Computed values

Within binary-encounter-Bethe (BEB) theory on Hartree-Fock orbitals with an ωB97M-V threshold, gaseous Ti(OiPr)4 (name: tetraisopropoxotitanium (TTIP)) (remark: not checked against measurements; Hartree-Fock's electronic state may differ from DFT's) is found to have a total electron impact ionisation cross-section at 10 eV of 0.0877 Å², a total electron impact ionisation cross-section at 12 eV of 0.424 Å², a total electron impact ionisation cross-section at 15 eV of 2.80 Å², a total electron impact ionisation cross-section at 20 eV of 10.9 Å², a total electron impact ionisation cross-section at 30 eV of 24.0 Å² and a total electron impact ionisation cross-section at 50 eV of 35.9 Å².
Within binary-encounter-Bethe (BEB) theory on Hartree-Fock orbitals with an ωB97M-V threshold, gaseous SbH2(iPr) (name: dihydrido(isopropyl)antimony) (remark: not checked against measurements) is found to have a total electron impact ionisation cross-section at 10 eV of 0.320 Å², a total electron impact ionisation cross-section at 12 eV of 0.982 Å², a total electron impact ionisation cross-section at 15 eV of 2.58 Å², a total electron impact ionisation cross-section at 20 eV of 5.75 Å², a total electron impact ionisation cross-section at 30 eV of 10.1 Å² and a total electron impact ionisation cross-section at 50 eV of 13.2 Å².
gaseous MgMe2 (name: dimethylmagnesium) was studied in binary-encounter-Bethe (BEB) theory on Hartree-Fock orbitals with an ωB97M-V threshold (remark: not checked against measurements), where its total electron impact ionisation cross-section at 10 eV equals 0.259 Å², its total electron impact ionisation cross-section at 12 eV equals 0.868 Å², its total electron impact ionisation cross-section at 15 eV equals 2.11 Å², its total electron impact ionisation cross-section at 20 eV equals 4.52 Å², its total electron impact ionisation cross-section at 30 eV equals 7.41 Å² and its total electron impact ionisation cross-section at 50 eV equals 9.36 Å².
gaseous GaMe2(OH) (name: hydroxodimethylgallium) was studied in binary-encounter-Bethe (BEB) theory on Hartree-Fock orbitals with an ωB97M-V threshold (remark: not checked against measurements), where its total electron impact ionisation cross-section at 10 eV equals 4.48e-05 Å², its total electron impact ionisation cross-section at 12 eV equals 0.248 Å², its total electron impact ionisation cross-section at 15 eV equals 0.945 Å², its total electron impact ionisation cross-section at 20 eV equals 3.29 Å², its total electron impact ionisation cross-section at 30 eV equals 6.61 Å² and its total electron impact ionisation cross-section at 50 eV equals 9.58 Å².